Simulation summary

According to ωB97M-V//ωB97X-D3(BJ), the gas-phase ion-pair formation e⁻ + WOCl4(thf) → WCl4(thf)⁺ + O⁻ + e⁻ (thf: tetrahydrofuran) (remark: not checked against measurements) has a thermochemical reaction threshold ΔE(0 K) of 11.59 eV. At the r²SCAN with HSE06 band edges + a hydrogenic model with r²SCAN's band mass level, a substitutional germanium impurity at the gallium site in Ga7AlAs8 (F-43m, No. 216) (ordered alloy structure, 4a position with 4 bonds to As averaging 2.46 Å in the host, growth conditions minimizing the defect formation energy, μ − μ(element) = -0.05 eV for Ge and -0.83 eV for Ga) (remark: not checked against measurements) shows an E_f(q = 0, E_F = E_VBM) of 1.08 eV. According to RPBE//rev-vdW-DF2, the reaction Si2Cl6* → SiCl2SiCl3* + Cl* on Si-terminated IrSi(011) (axes b < a < c) precovered with 3.8 PF3 per nm² (supercell area of 1.57 nm²) (remark: the saddle has no imaginary mode on a rigid slab; the saddle is mainly another motion than the bond's breaking; the reactant is unbound in this method, so this means little) has an activation energy from the adsorbed reactant of 2.11 eV. According to HSE06 hybrid DFT, a defect pair of a substitutional silicon impurity at the zirconium site and a substitutional carbon impurity at the oxygen site in monoclinic ZrO2 (charge -1, spin 1/2, on the O site with 4 Zr at a mean 2.21 Å, about C1 symmetry, nucleus: Zr with 6 O at 2.07 to 2.31 Å and 1 C at 2.57 Å, 2.57 Å from the atom with the most spin) (remark: this charge is never the stable one; the isotropic part is numerically unsure by about 3 MHz; the isotropic part lacks core polarization) has a ⁹¹Zr hyperfine interaction tensor eigenvalue closest to zero of -9.69 MHz, a ⁹¹Zr hyperfine interaction tensor eigenvalue of second-largest magnitude of -9.84 MHz and an A(⁹¹Zr) principal value (largest in magnitude) of -17.2 MHz. According to optB88-vdW//rev-vdW-DF2, the reaction Rh(MeCp)(chd)* → Rh(cyclo[CH2CHCHCHCHCH])(MeCp)* + H* on Rh(111) precovered with 1.3 (MeCp) per nm² (1.57 nm² cell, chd: 1,3-cyclohexadiene) (remark: the same calculation in rev-vdW-DF2 missed its lab check on clean surfaces' barriers; any barrier to entering the layer is left out) has an E_a,app (from the gas-phase reactant) of -0.44 eV. According to RPBE//rev-vdW-DF2, the reaction SiH3Cl* → SiH2Cl* + H* on Si-terminated tetragonal MoSi2(112) precovered with 3.6 (Cp) per nm² (supercell area of 1.65 nm²) (remark: the layer rearranges into a higher form than its reference, and a lower one may exist; the search may have missed a lower arrangement of the layer; the clean surface's cell may differ in width; it binds differently on the clean surface) has a transition-state destabilisation relative to the clean surface, both energies referenced to the gas (positive = less stable) of 1.13 eV. At the rev-vdW-DF2 level, AlH(N(CH3)3) on Ni2Al3(10-11) terminated by aluminum (remark: this method missed its lab check) shows an E_form using solid Al and CH4, NH3 and H2 gases as references of 1.38 eV. At the r²SCAN+rVV10 level, the reaction Al-O + H2 → Al-H + H-O of one molecule with one Al-O bond in a-LaAlO3 (for cleavage of an individual 1.78 Å Al–O bond chosen for a low-lying transition state, target Al bearing 4 O, departing O shared by 3 Al and 1 La at 91°, 92° and 175° to that bond) (remark: a learned potential made the glass) shows a ZPVE contribution to the reactant-complex energy (w.r.t. the infinitely separated molecule and glass) of 0.11 eV.